revPBE run on layered perovskite Sr2RuO4 (space group I4/mmm) finished: formation enthalpy = -1.93 eV per atom
LDA run on grossular (Ca3Al2Si3O12) finished: formation enthalpy = -3.44 eV per atom; vs experiment: formation enthalpy = -6622 kJ/mol, or -3.4317 eV/atom (grossular, 298 K)
RPBE run on chalcopyrite silver gallium telluride (remark: without LO-TO splitting) finished: highest-frequency Γ mode without LO–TO splitting = 183 cm-1
optB86b-vdW run on Cu (copper) finished: bulk modulus = 151 GPa; vs experiment: bulk modulus = 140 GPa (fcc)